Simulation summary

NbRuP [Pnma], (001) surface, 7.1 Å film / GGA-PBEsol / mean density of states in a window of roughly ±0.2 eV centred on EF 0.857 states/eV per atom